First-principles data

DFT (r2SCAN) gives cubic zirconium mononitride in Fm-3m (under a constant hydrostatic tension of 2 GPa, in shear on (110) along [1-10], other stresses relaxed, stress and strain counted from the hydrostatic state) (remark: past the first instability in r2SCAN) a shortest Zr-N distance (among the unstrained crystal's neighbours, at the highest stress) of 2.18 Å and a longest Zr-N distance (among the unstrained crystal's neighbours, at the highest stress) of 2.57 Å.